Computed values

clean Ge(100)-p(2×2) with buckled dimers, surface Ge atom (bonded to H and 3 Ge; 0.7 Å below the adsorbate-free surface's top heavy atom) beside intact adsorbed SiHMe3, 0.78 nm⁻² coverage by HSE06 ΔSCF on r2SCAN+rVV10 geometries (remark: its lab check passed, but had no case like this; a 3p hole stands in for the 3d one) => Ge 3d5/2 core-level binding energy (CLBE, from the surface's pre-adsorption vacuum level, aligned to one measured peak) 34.26 eV, Ge 3d5/2 core-level shift with respect to the substrate line 0.44 eV